Calculated properties

crystal  symmetry  system  method  remark  axial ⁹¹Zr hyperfine coupling b (A∥ = a + 2b) [MHz]
monoclinic zirconium oxide  -  pair made of Al substituting for Zr and N substituting for O, charge +3, spin 1/2, on the O site with 3 Zr at a mean 2.09 Å, about C1 symmetry, nucleus: Zr with 7 O at 2.03 to 2.40 Å, 3.38 Å from the atom with the most spin  PBEsol on HSE06 geometries  the isotropic part lacks core polarization  -1.27
ordered Hf0.5Zr0.5O2  Pc, no. 7  pair made of Ga substituting for Hf and Y substituting for Hf, polar orthorhombic phase, Hf and Zr in alternate (001) planes, charge -1, spin 1/2, about C1 symmetry, nucleus: Zr with 7 O at 2.02 to 2.27 Å, 2.27 Å from the atom with the most spin  r2SCAN on HSE06 geometries  a lower, rearranged state exists; the isotropic part lacks core polarization; in a test radical the isotropic part was over 25% off the all-electron value  0.25